DFT results

* Tl2Cu2Hf3Se8 (space group C2/m): r²SCAN volume 24.8 Å³ per atom
* lead barysilite (Pb3Si2O7): r²SCAN shear modulus 14 GPa, Young's modulus 37 GPa
* strontium titanium bismuth oxide SrTi2Bi2O (space group P4/mmm): r²SCAN formation energy -1.36 eV per atom
* hafnium gallium carbide Hf4GaC2 (space group Cmcm), (130) surface: the study of adsorption in HSE06 (starting from r2SCAN's structures) adsorption energy of O by HSE06 -2.813 eV
* zinc tungsten oxide Zn3W2O9 (space group P21/m): HSE06 formation energy -1.89 eV per atom
* barium samarium telluride BaSm2Te4 (space group Pnma): r2SCAN+rVV10 shear modulus 20 GPa, Young's modulus 52 GPa
* strontium yttrium platinum phosphide SrY15Pt16P16 (space group Fmm2): r²SCAN net magnetic moment 0.00 μB per atom
* TiGeO4 (space group Cmmm): r²SCAN density 5.15 g/cm³, energy above competing phases 14 meV/atom, cohesive energy 5.85 eV/atom
* MgCd2S3 (space group Cmc21): the study of doping limits (r2SCAN, against HSE06's band edges) n-type doping limit below the conduction-band bottom -0.54 eV, p-type doping limit above the valence-band top 0.15 eV
* yttrium zirconium nitride YZr2N3 (space group I4/mmm), (110) surface: r²SCAN (remark: on (110), O next to Y, H to N) energy of H2O's fragments side by side in r2SCAN -1.16 eV
* barium cadmium sulfide BaCdS2 (space group Pnma): HSEsol formation energy -1.55 eV per atom
* DyPd4P2 (space group P42/mnm): r²SCAN (remark: 4f moments left out) net magnetic moment 0.00 μB per atom
* scandium molybdenum oxide ScMoO4 (space group Pbcn): r²SCAN largest atomic moment 0.51 μB, magnetisation 0.00 T, lead of parallel spins over the best other order -3 meV per magnetic atom
* Sc2TaN3 (space group Pnma), (203) surface: r²SCAN work function 2.12 eV
* Ge3AsP2 (space group C2/m): HSE06 calculated least direct gap 1.03 eV, calculated band gap with spin-orbit coupling 0.92 eV
* BiSb2Te3 (0001) (space group P-3m1): rev-vdW-DF2 work function 4.88 eV
* magnesium cadmium selenide Mg26CdSe27 (space group Fm-3m): r2SCANh calculated band gap with spin-orbit coupling 2.73 eV, density 4.31 g/cm³, energy above competing phases 17 meV/atom
* Mg-Rh compound Mg5Rh3 (space group I4/mmm): r²SCAN formation energy -0.43 eV per atom
* Ti3O4F (space group C2/m): r²SCAN calculated band gap 0.14 eV
* δ′-SrSiO3: DD-r2SCANH with spin-orbit coupling excess of the least direct gap over the band gap by DD-r2SCANH 0.02 eV
* Ca2TiWO6 (space group P21/c): r²SCAN volume 11.5 Å³ per atom
* rubidium gold sulfide Rb4AuS (space group R-3m): r2SCAN+rVV10 (remark: the magnetic order is undecided) largest atomic moment 0.06 μB, magnetisation 0.04 T, size of the spin polarisation at Fermi level 37 %
* RbK2TbV2O8 (space group P-3m1): HSE06 (remark: 4f levels left out) calculated least direct gap 5.10 eV
* rubidium lead oxide Rb2PbO2 (space group P-1), (01-1) surface: r2SCAN+rVV10 semilocal electron affinity 1.18 eV, semilocal ionisation energy 3.31 eV